Computed values

CsMgAsO4·6H2O [F-43m] by DFT (r2SCAN) -> DOS effective mass m_d* of the conduction band 0.52 m₀, N_C (300 K) 9.3e+18 per cm³, CB1–CB2 separation 2.81 eV, hole effective mass m_p* 6.0 m₀, hole DOS mass m_dh 13 m₀, N_V (300 K) 1.1e+21 per cm³